Computed values

Ge–Si bond cleavage in Ge(SiH3)3-SiH3 (a cluster model of SiGe) by HF together with H3O⁺ in aqueous solution, direct reaction with 1 M pre-associated etchant without forming an adduct, 3 extra explicit solvent waters; ωB97M-V/SMD//B3LYP-D4 (remark: this method missed its lab check); relative electronic energy of the pre-reactive complex (separated reactants set to zero): -20.5 kJ/mol; electronic energy of the transition state relative to the separated reactants, Ge-F forms, Ge-Si breaks and 3 H transfers: 148.0 kJ/mol; electronic energy of the post-reactive complex measured from the reactants at infinite separation: -18.4 kJ/mol
diamond-cubic Ge, substitutional Si impurity adjacent to a substitutional Si impurity, at the measured lattice, charge 0, D3d symmetry, atom: the other of the defect's two Si, with 1 Si and 3 Ge as neighbours; r2SCAN; Einstein frequency along the stiffest axis (all other atoms fixed): 353 1/cm; ν̃_E (intermediate-stiffness axis, all other atoms fixed): 345 1/cm; ν̃_E (softest axis, all other atoms fixed): 344 1/cm
bare monoclinic HfO2(-111), surface Hf atom (bonded to 6 O, and to O of the adsorbate; 1.4 Å below the adsorbate-free surface's top heavy atom; one of 2 alike) beside reacted EtCOOH (split into C3H5O2 (on Hf) and H (on O)), coverage 0.76 per nm²; r2SCAN on r2SCAN+rVV10 geometries (remark: other products may be lower); ground-state QTAIM charge of Hf: 2.65 e; atoms-in-molecules (AIM) charge on Hf with the core vacancy present and its charge counted: 2.79 e; max–min spread in initial-state Hf 4f7/2 chemical shifts among like atoms: 0.19 eV
the reaction CHCH(CH)O* → CHCHO* + CH* on Ir(100); rev-vdW-DF2 (remark: this method missed its lab check); barrier height from the adsorbed reactant to the transition state: 0.54 eV
Ge-substituted BP (F-43m, P-site dopant fraction 6.25%, dopant concentration 2.7×10²¹ cm⁻³), periodically repeated neutral dopants, lattice constants fixed at the undoped r2SCAN values, no SOC; TASK on r2SCAN geometries (remark: not checked against measurements); doping-induced valence band edge shift (aligned at the host cores): 0.326 eV; spectral weight PKm(k) of the valence band edge state: 91 %; Ge-projected weight of the valence-band edge: 7.9 %; ΔE_CBM (doped minus undoped, host cores aligned): 0.159 eV; fraction of spectral weight preserved at the conduction band edge: 97 %; proportion of the CBM wavefunction residing on Ge: 2.4 %
the reaction Mo((CH3)3CN)2(N(CH3)2)2* → Mo((CH3)3CN)(N(CH3)2)2* + (CH3)3CN* on Mo(110) precovered with 2.3 (CH3)3CN per nm², 1.75 nm² cell; rev-vdW-DF2; change in forward activation energy on including zero-point energy: 0.00 eV
H-terminated Si0.5Ge0.5(100)-(2×1) with one H per dimer atom, etch step (*Ge)(*Si)(*SiH)GeH + HCl(g) → (*Si)(*SiH)GeHCl + *GeH (HCl breaking the Ge-Ge back bond), reactive Ge (initial bond lengths to H, Si, Si, Ge of 1.54, 2.40, 2.46, 2.44 Å), scission of the 2.44 Å bond, 1.22 nm² supercell; r2SCAN+rVV10 (remark: one random arrangement of the alloy); change in zero-point energy upon adsorption, before reaction: 0.03 eV; zero-point energy correction to the reaction energy relative to the separated reactants: 0.05 eV
a single Mg adatom on Ag(100); r2SCAN+rVV10; nearest-neighbor Ag distance at the saddle point of the minimum-barrier hop: 2.65 Å; transition-state height above the clean surface's topmost atom, for the lowest-barrier hop: 2.19 Å; q_Bader at the saddle point of the easiest hop: 0.81 e; absolute Hirshfeld spin moment of the adatom at the saddle point of the easiest hop: 0.00 Bohr magnetons
α-cristobalite SiO2(101) with 4.9 single silanols per nm², band of the O-H stretch of weakly hydrogen-bonded OH bonded to Si (the higher in wavenumber of 2 such; 2 modes per cell) at the reacting site before the step O-SiMe3* + WF6 → O-WF5* + SiMe3F (earlier: SiMe3(NMe2) binds at O-H and loses NMe2 as HNMe2), 1.6 nm² cell; r2SCAN+rVV10; average length of the stretching bonds: 0.965 Å; Cartesian IFC between the bonded atoms in the bond direction: 48.6 eV/Å²; hydrogen-to-oxygen distance in the hydrogen bond: 2.42 Å
NH adlayer on Al-terminated tetragonal D0₂₃ ZrAl3(110), A = 1.47 nm²; rev-vdW-DF2 (remark: not checked against measurements; the surface itself rearranges; at best metastable in rev-vdW-DF2); mean energy of formation per adsorbate from NH3(g) and H2(g) at 16.3 per nm²: -0.60 eV
wurtzite AlN (P6_3mc), S dopant on a N site adjacent to a Si dopant on an Al site, charge +1, spin 1/2, about Cs symmetry, nucleus: Al with 4 N at 1.89 to 1.93 Å, 3.28 Å from the atom with the most spin; PBEsol on HSE06 geometries (remark: the sign means little, as η is near 1); quadrupole coupling constant CQ(²⁷Al): -1.91 MHz
Si (Fd-3m), Nb on Si's site at the 90° Shockley partial, Burgers vector 1/6⟨112⟩, line along ⟨110⟩, glide plane (111), core structure: glide set, with the double-period reconstruction, one defect per 15.4 Å of line; HSE06 on r2SCAN geometries (remark: not checked against measurements); ground-state charge of the core-segregated defect with EF at the middle of the band gap: 0.00 e; thermodynamically stable defect charge state in bulk, midgap Fermi level: 0.00 e; Fermi level above the bulk VBM at which the defect at the core changes between charge states +1 and 0: 0.27 eV; Fermi level above the bulk VBM at which the defect at the core changes between charge states 0 and -1: 0.77 eV; +1/0 charge-state transition energy in the bulk crystal, away from the dislocation, referenced to the bulk valence band edge: 0.40 eV; 0/-1 charge-state transition energy in the bulk crystal, away from the dislocation, referenced to the bulk valence band edge: 0.66 eV
CoAl/Hf0.5Zr0.5O2/CoAl capacitor (polar Pca2_1 (001) film, (110) electrodes, short-circuited), 8 cation planes thick, ordered alloy, CsCl-type CoAl strained to fit the film, abrupt single-domain model, polarization counted from cubic fluorite, polarized from bottom to top, with one O vacancy in the outermost layer at the top interface, one per 79 Å², neutral cell, planes counted from the interface that the polarization points away from; r2SCAN+rVV10 (remark: not checked against measurements; the electrode is strained by up to 6.9%; the defect may be spread over several sites); shift of the local bands in cation layer 7 caused by the defect, measured from the Fermi energy: -0.32 eV; shift of the local bands in cation layer 8 caused by the defect, measured from the Fermi energy: -0.11 eV
N impurity replacing O at the 180° DW on (010) in the polar o-phase (Pca2_1) of HfO2, with the tetragonal pattern kept and the polar layers in register, at +1% biaxial strain across the polar axis, charge -1, defect at (0.25, 0.75, 0.25) of the non-polar parent's cell, 3-fold O site, one defect per 53 Å² of wall, wall moving with oxygen staying in its cation tetrahedron; LDA on r2SCAN+rVV10 geometries (remark: not checked against measurements; may be far too low, as this method favours a form midway through the step); Eb of the pristine domain wall (same wall area): 0.255 eV
Nb diffusion in bulk fcc Rh; RPBE (remark: the same calculation in r2SCAN missed its lab check); diffusion activation energy Q, including any defect formation: 3.43 eV
bare amorphous Al2O3, one impact of a neutral 25 eV H atom, incident along the normal, aimed at a point 0.1 Å from the highest Al atom, on a line that passes 0.10 Å from Al 0.5 Å below the top and 1.69 Å from O at the top, slab at 0 K, depths below the host's highest atom, negative above it; r2SCAN molecular dynamics (remark: one trajectory, not a mean; a learned potential made the glass); PE gain (t = 5.7 fs): 0.82 eV; PE gain (t = 6.7 fs): -0.11 eV; PE gain (t = 7.6 fs): 0.04 eV; PE gain (t = 8.6 fs): 0.15 eV; PE gain (t = 48.8 fs): 1.95 eV
β-Ga2O3 (C2/m), Li on Ga's site next to Zr on Ga's site, in its lowest form at each charge; DD-r2SCAN (remark: the supercell may bias an open shell's anisotropy; not checked against measurements); P_min (q = 0), lowest principal value of the elastic dipole tensor Pij (P > 0 for expansion): 6.4 eV; intermediate principal elastic dipole component, charge 0 (sign convention: positive = expansive): 11.9 eV; maximum eigenvalue of the elastic dipole tensor Pij for q = 0 (positive = expansive): 12.3 eV
initially clean GaN(10-10) after adsorption of 6.1 F atoms per nm², cell area 0.99 nm²; r2SCAN+rVV10 (remark: a rebuilt layer, which a real surface needn't reach); mean Bader charge of lifted surface Ga bonded to 1 F from the added atoms, before modification: 1.55 e; mean q_Bader(Ga) after modification, lifted surface Ga bonded to 1 added F atoms: 0.76 e
amorphous 2:1:1 indium-gallium-zinc oxide, O atom (bonded to 2 In, 1 Ga and 1 Zn; 2.60 Å from the defect) at an O vacancy holding one H (charge +1; as H on metal; the missing O was bonded to 1 In and 2 Ga; nearest metals Ga at 1.7 Å, Ga at 2.2 Å, In at 2.3 Å, In at 3.0 Å and Zn at 3.4 Å); LAK on r2SCAN geometries (remark: such values missed their lab check; a learned potential made the glass; the sign means little, as η is near 1); electric quadrupole coupling constant C_Q of the O-17 nucleus: -3.00 MHz
Y-doped layered hexagonal Al0.67Sc0.33N (16.7% of cation sites, layers held flat), εxx = εyy = +3% referred to the wurtzite phase's (0001) plane, one SQS realization, Al24Sc16Y8N48; HSE06 on r2SCAN+rVV10 geometries (remark: not checked against measurements); total energy difference with respect to the wurtzite-phase film: 64.1 meV per formula unit
aqueous [Sn(C3H2O4)2(H2O)2], octahedral, singlet, ligand bound by 4 carboxyl O; ligand, in any protonation state: malonate; ωB97M-V/SMD//B3LYP-D4 with no outer waters; smallest Wiberg index between tin and a coordinated carboxyl oxygen: 0.50; highest Sn–O(carboxyl) Wiberg bond order: 0.52; Wiberg bond index for Sn–O(aqua): 0.36
O-vacancy defect with H and F added, near the a-HfO2/a-SiO2 heterointerface, at a depth of 0.3 Å in amorphous HfO2 from interface 1; HSE06 (remark: one site in one model; the glass itself may hold the carrier; this method missed its lab check); defect level (0/-2) above EV of a-HfO2: 4.75 eV
a shorted capacitor of tetragonal (P4mm) PbZr0.5Ti0.5O3 (001) between Rh(001) electrodes, 16 cation planes thick, ending in (Zr,Ti)O2 below and PbO above, ordered alloy, fcc Rh strained to fit the film, single domain, polarized away from the top interface; LDA on r2SCAN+rVV10 geometries (remark: not checked against measurements; the electrode is strained by up to 6.0%; an interface reacted); E⊥ in the film (normal to the film plane, negative if opposing P): -1.4 MV/cm
amorphous form of InGaZnO4, O atom (bonded to 3 In and 1 Zn; 2.67 Å from the defect) at an O vacancy with one H 2.4 Å away (charge -1; as H on metal; the missing O was bonded to 3 In and 1 Ga; the metals nearest to the vacant site are Ga at 1.4 Å, In at 1.9 Å, In at 2.1 Å, In at 2.5 Å and Ga at 3.4 Å); r2SCAN (remark: not checked against measurements; a learned potential made the glass; it may ionize in a larger cell; metals trap two of the electrons, and in HSE06 such forms are almost never as stable as charge +1; without the cell's charged background, about 0.2 eV higher per unit of positive charge; with the core hole its sign may differ); ΔEB(O 1s, initial state) with respect to the pristine-film O average: 0.25 eV; ΔEB(O 1s, initial state) with respect to the same site in the defect-free cell: 0.13 eV
wurtzite ZnO (P63mc), B on O's site, with the pure elements as reservoirs; rev-vdW-DF2 with HSE06 band edges (remark: an unsure finite-size correction; not checked against measurements); defect formation energy with EF halfway between the VBM and CBM: 2.42 eV; lowest-formation-energy charge state at midgap: 3 e
Hf-O bond breaking by HF2⁻(aq) in HfO2 modeled as a Hf(OH)3-OHf(OH)3 cluster, 6 additional explicit waters, etchant concentration 1 mol/L, via initial coordination of the entering group to the metal; PBE0-D3(BJ)/SMD//B3LYP-D4 (remark: this method missed its lab check; the change with temperature is unreliable; the metal has fewer neighbors than in many solids, so may react far more easily than its film; the metal may hold too few waters; ωB97M-V's barriers on metals are below measured ones; forms with a further bridge, which can be much lower, were left out); lg(k/s⁻¹) per bond from Eyring theory at 80 °C and c(etchant) = 1 mol/L: 4.1
amorphous In2O3, O atom (bonded to 4 In at 2.12 to 2.25 Å), defect-free, quenched sample 7; LAK on r2SCAN geometries (remark: such values missed their lab check; a learned potential made the glass); electric quadrupole coupling constant C_Q of the O-17 nucleus: 1.29 MHz
C_O-H complex near the a-HfO2/a-InGaZnO4 interface, at a depth of 1.0 Å in amorphous InGaZnO4 from interface 2; HSE06 (remark: one site in one model; one charge is only metastable; the passivant doesn't stay bonded at the defect; includes a wider rearrangement of the stack; an unsure charge correction; this method missed its lab check); defect level (+7/+6) above EV of a-InGaZnO4: 3.97 eV; defect level (+5/+4) above EV of a-InGaZnO4: 4.23 eV
N_O-H complex near the a-Al2O3/a-InGaZnO4 interface, at a depth of 6.6 Å in amorphous InGaZnO4 from interface 2; HSE06 (remark: one site in one model; a metastable level; the glass itself may hold the carrier; the passivant doesn't stay bonded at the defect; includes a wider rearrangement of the stack; this method missed its lab check); defect level (+1/0) above EV of a-InGaZnO4: 0.93 eV
GaAs(110) terminated by one OH per top Ga and one H per top As, etch step *Ga + *OH + HCl(g) → *Ga-Cl + H2O(g) (HCl turning OH into H2O), cell area 1.35 nm²; rev-vdW-DF2//r2SCAN+rVV10 (remark: not checked against measurements; the surface is metastable, as it has a lower form); energy change of reaction, separated reactants to products after desorption: -0.77 eV; final-state energy before desorption, relative to the separated reactants: -1.28 eV; energy to desorb the gaseous product: 0.50 eV
CHCHCHCHCCHCH adsorbed on Al/Cu-terminated η2-CuAl(001) (axes b < c < a); r2SCAN+rVV10//rev-vdW-DF2 (remark: the same calculation in rev-vdW-DF2 missed its lab check); formation energy relative to CH4(g) and H2(g): 9.26 eV
non-crystalline In-Zn oxide of metal composition In:Zn = 5:1, H atom (of a hydroxyl; nearest O at 0.975 and 1.98 Å; its O has In at 2.18 Å (which has 6 O), In at 2.29 Å (6 O), In at 2.56 Å (6 O)) at interstitial H (charge +1; as a hydroxyl; nearest metals Zn at 2.5 Å, In at 2.6 Å, In at 2.7 Å, In at 2.9 Å and In at 3.1 Å); r2SCAN (remark: such values missed their lab check, which had only other elements; a learned potential made the glass); electric quadrupole coupling constant C_Q of the ²H nucleus: 0.265 MHz; EFG asymmetry parameter η: 0.01